Calculated properties

* In₂CaI₄ in C2/m: r²SCAN+rVV10 Ca–I nearest-neighbor distance 3.08 Å, NN In–In separation 3.21 Å
* SnI2O6F2 in P21: r²SCAN+rVV10 I–O nearest-neighbor distance 1.81 Å, Sn–F nearest-neighbor distance 1.97 Å
* tetragonal strontium ferromolybdate in I4/m: r2SCAN meta-GGA Mo–O nearest-neighbor distance 1.94 Å, Fe–O nearest-neighbor distance 2.02 Å, Sr–O nearest-neighbor distance 2.63 Å
* Ti₂NiO₅ in Cmcm: r²SCAN+U Ti–O nearest-neighbor distance 1.81 Å, Ni–O nearest-neighbor distance 1.97 Å
* PdSe₂Cl₂ in C2/m: r²SCAN+rVV10 Pd–Cl nearest-neighbor distance 2.32 Å, NN Se–Se separation 2.35 Å
* C18H8O6Re2 in P21/c: r²SCAN+rVV10 H–C nearest-neighbor distance 1.08 Å, C–O nearest-neighbor distance 1.16 Å, NN C–C separation 1.21 Å, Re–C nearest-neighbor distance 1.90 Å
* Ba₂TeI₂ in P3̄m1: r²SCAN+rVV10 Ba–I nearest-neighbor distance 3.43 Å, Ba–Te nearest-neighbor distance 3.54 Å
* AuSr₂N in Cmcm: r2SCAN meta-GGA Sr–N nearest-neighbor distance 2.57 Å, NN Au–Au separation 3.03 Å
* Fe₃V₄Hf₂C₃ in C2/c: r2SCAN meta-GGA V–C nearest-neighbor distance 1.99 Å, Hf–C nearest-neighbor distance 2.30 Å, NN Fe–Fe separation 2.56 Å
* CuGeAsS in R3m: r2SCAN meta-GGA Ge–S nearest-neighbor distance 2.22 Å, Cu–S nearest-neighbor distance 2.29 Å, Cu–As nearest-neighbor distance 2.39 Å
* LuGdO₃ in Pnma: r2SCAN meta-GGA Lu–O nearest-neighbor distance 2.18 Å, Gd–O nearest-neighbor distance 2.26 Å
* IrRuBa₂Si₂ in P4̄m2: r²SCAN+rVV10 Ir–Si nearest-neighbor distance 2.37 Å, Ru–Si nearest-neighbor distance 2.37 Å, Ba–Si nearest-neighbor distance 3.39 Å
* MgSr₂TeO₆ in C2/m: r2SCAN meta-GGA Te–O nearest-neighbor distance 1.92 Å, Mg–O nearest-neighbor distance 2.06 Å, Sr–O nearest-neighbor distance 2.57 Å
* OsHfP in P6̄2m: r2SCAN meta-GGA Os–P nearest-neighbor distance 2.45 Å, Hf–P nearest-neighbor distance 2.66 Å
* IrNiLa₂O₆ in P2₁/c: r²SCAN+U Ir–O nearest-neighbor distance 2.00 Å, Ni–O nearest-neighbor distance 2.05 Å, La–O nearest-neighbor distance 2.40 Å
* In₂Ca₃As₄ in Pnnm: r²SCAN+rVV10 In–As nearest-neighbor distance 2.64 Å, Ca–As nearest-neighbor distance 2.92 Å